Computed values

Cs2KCeCl6 (Fm-3m, #225) / r2SCAN+U / site moments (Ce) 0.99 μB
CsMnFeCl6 (P312, #149) / r2SCAN+U+rVV10 / mean spins with what they induce (Mn) 5 μB / mean spins with what they induce (Fe) 5 μB
Li2UV2Se6 (C2/m, #12) / DFT-HSE06 / calculated band gap 1.4 eV
Tl2Pd2US4 (C2/m, #12) / DFT-r2SCAN / resistivity times mean free path along worst axis 351 ×10⁻¹⁶ Ω m²
AmCm(PO4)2 (I-4m2, #119) / r2SCAN shifted to the HSE06 gap / refractive index at 589 nm (across c) 1.75 / refractive index at 589 nm (along c) 1.82
Fe2NiAuN (P4/mmm, #123) / DFT-r2SCAN / states at the Fermi level per eV per atom of its element (Fe 3d) 0.54 / states at the Fermi level per eV per atom of its element (Ni 3d) 0.47 / states at the Fermi level per eV per atom of its element (Au 5d) 0.099 / states at the Fermi level per eV per atom of its element (N 2p) 0.077
Nb6RhPd (I4/mmm, #139) / DFT-r2SCAN / volume 17 Å³ per atom
ordered Ta0.25Nb0.75Mn (P4/mmm, #123) / DFT-r2SCAN / resistivity times mean free path along worst axis 16.4 ×10⁻¹⁶ Ω m²